DFT results

h-BN-like AlN with 8.33% Y substitution on the cation sublattice, layers constrained to be planar, clamped to the wurtzite phase's (0001) plane at +1% biaxial strain, one quasi-random Al44Y4N48 cell | GGA-PBEsol (remark: not checked against measurements) | relative energy with respect to the wurtzite film 296.8 meV per formula unit
layered hexagonal (held flat) GaN with Gd on 33.3% of the cation sites, clamped to the wurtzite phase's (0001) plane at +3% biaxial strain, one quasi-random Ga32Gd16N48 cell | GGA-PBEsol (remark: not checked against measurements) | relative energy with respect to the wurtzite film 227.7 meV per formula unit
planar-constrained hexagonal h-Al0.75Sc0.25N doped with Si on 6.25% of cation sites and charge-balanced by 2.08% cation vacancies, clamped to the wurtzite phase's (0001) plane at -2% biaxial strain, one quasi-random Al32Sc12Si3N48 cell | r2SCAN meta-GGA (remark: not checked against measurements) | relative energy with respect to the wurtzite film 424.2 meV per formula unit
layered hexagonal (held flat) Al0.75Sc0.25N with Zr on 6.25% of the cation sites and compensating vacancies on 2.08% of the cation sites, clamped to the wurtzite phase's (0001) plane at -2% biaxial strain, one quasi-random Al32Sc12Zr3N48 cell | HSE06 on r2SCAN+rVV10 geometries (remark: not checked against measurements) | relative energy with respect to the wurtzite film 315.6 meV per formula unit
planar-constrained hexagonal h-AlN with 16.7% of the cations replaced by Mg and 16.7% by Si, clamped to the wurtzite phase's (0001) plane at -3% biaxial strain, one quasi-random Al32Mg8Si8N48 cell | DFT-LDA (remark: not checked against measurements) | relative energy with respect to the wurtzite film 633.5 meV per formula unit
planar-constrained hexagonal h-AlN with 16.7% of the cations replaced by Ca and 16.7% by Zr, clamped to the wurtzite phase's (0001) plane at +1% biaxial strain, one quasi-random Al32Ca8Zr8N48 cell | HSE06 on r2SCAN+rVV10 geometries (remark: not checked against measurements) | relative energy with respect to the wurtzite film 249.1 meV per formula unit
layered hexagonal (held flat) GaN with Lu on 33.3% of the cation sites, clamped to the wurtzite phase's (0001) plane at -2% biaxial strain, one quasi-random Ga32Lu16N48 cell | HSE06 on r2SCAN+rVV10 geometries (remark: not checked against measurements) | relative energy with respect to the wurtzite film 444.3 meV per formula unit
planar-constrained hexagonal h-GaN with 8.33% of the cations replaced by Ca and 8.33% by Hf, clamped to the wurtzite phase's (0001) plane at +2% biaxial strain, one quasi-random Ga40Ca4Hf4N48 cell | r2SCAN meta-GGA (remark: not checked against measurements) | relative energy with respect to the wurtzite film 350.0 meV per formula unit
planar-constrained hexagonal h-GaN with 8.33% of the cations replaced by Zn and 8.33% by Hf, clamped to the wurtzite phase's (0001) plane at +2% biaxial strain, one quasi-random Ga40Zn4Hf4N48 cell | GGA-PBEsol (remark: not checked against measurements) | relative energy with respect to the wurtzite film 340.8 meV per formula unit
layered hexagonal (held flat) ZnO with Be on 25% of the cation sites, clamped to the wurtzite phase's (0001) plane at +2% biaxial strain, one quasi-random Zn36Be12O48 cell | HSE06 on r2SCAN+rVV10 geometries (remark: not checked against measurements) | relative energy with respect to the wurtzite film 186.6 meV per formula unit
layered hexagonal (held flat) AlN with Mg on 8.33% of the cation sites and Si on 8.33% of the cation sites, clamped to the wurtzite phase's (0001) plane at 0% biaxial strain, one quasi-random Al40Mg4Si4N48 cell | r2SCAN meta-GGA (remark: not checked against measurements) | relative energy with respect to the wurtzite film 426.5 meV per formula unit
planar-constrained hexagonal h-AlN with 16.7% of the cations replaced by Ca and 16.7% by Ti, clamped to the wurtzite phase's (0001) plane at +3% biaxial strain, one quasi-random Al32Ca8Ti8N48 cell | DFT-LDA (remark: not checked against measurements) | relative energy with respect to the wurtzite film 112.9 meV per formula unit